## amorphous Si3N4 with 4.3 NH2 and 4.3 NH per nm², RuO4 adsorbed on a full inhibitor layer of CF3COOH (bound by CF3COOH + NH2* → C2O2F3* + NH3; 3.4 per nm²), 1.16 nm² cell, gas at 10 Pa
transition-state theory on optB88-vdW//r²SCAN+rVV10 results
remark: not checked against measurements; one patch of a glass that a learned potential made; the slab has a lower form; with estimated vibrations
log10 θeq of the intact molecule at 250 °C, neglecting reactions: -6.2

## amorphous SiO2 with 4.1 OH/nm², tricarbonyl(trimethylenemethane)ruthenium adsorbed on a full inhibitor layer of (3-aminopropyl)triethoxysilane (bound by APTES + H* → SiC7H18NO2* + C2H6O; 1.4 per nm²), less one molecule per cell,, 1.45 nm² cell, gas at 10 Pa
transition-state theory on r²SCAN+rVV10 results
remark: not checked against measurements; one patch of a glass that a learned potential made; the slab has a lower form; with estimated vibrations
log10 θeq of the intact molecule at 250 °C, neglecting reactions: -6.9